Computed values

At the vdW-DF2 level, the (100) surface plane of Ca2Pb [Pnma] (14.7 Å thick film) (remark: doubtful: it includes the strain energy of another functional's geometry) shows a surface energy of 0.49 J/m2.